Computed values

formula, symmetry, method, remark, energy difference ΔE with respect to the P2 phase [meV/atom]
SnGe, F-43m, DFT-PBE, doubtful: it includes the strain energy of another functional's geometry, -130.0